Computed values

* Li1 Na3 O2 in Ibam, No. 72: r2SCAN magnetic moment per atom 0.0 μB per atom
* Co5 F14 in P-1, No. 2: r²SCAN+U volume 12 Å³/atom
* Ca3 F4 Mn2 N2 in Immm, No. 71: HSE06 volume 14 Å³/atom
* CsTcO(OH)F2 in Pnma: r2SCAN largest atom-resolved magnetic moment 1.47 μ_B, μ_0M_s 0.00 T, energy of the lowest non-ferromagnetic order relative to the ferromagnetic state -211 meV per magnetic atom
* Br2 H1 Lu1 in P6_3/mmc, No. 194: PBE E_f -1.4 eV atom⁻¹
* Pb2 S4 Sc1 Tl1 in Cmmm, No. 65: r²SCAN+rVV10 calculated density 6.67 g/cm3, signed distance to the hull of all other phases (positive above) 27 meV/atom, atomisation energy per atom 4.25 eV atom⁻¹
* K1 Rh2 Sb2 in I4/mmm, No. 139, ISPIN = 1: r2SCAN volume 25 Å³/atom
* Eu1 Li1 O6 Ti2 in R3, No. 146: the free ion's multiplets free-ion μ_eff of the f ion at 300 K 3.1 μ_B
* I3 Lu2 S3 Sb1 in P2_1/m, No. 11: r²SCAN+D4 magnetic moment per atom 0.0 μB per atom
* Au1 Cl6 Cu1 K2 in C2/m, No. 12: r²SCAN with spin-orbit coupling r²SCAN band gap including spin–orbit coupling 0.11 eV
* calcium fluoroberyllate in I4_1/a, No. 88: PBE volume 11 Å³/atom
* La5 Ni2 Sn1 in Ima2, No. 46: PBEsol calculated density 7.15 g/cm3, density of states at the Fermi energy 0.89 per eV per atom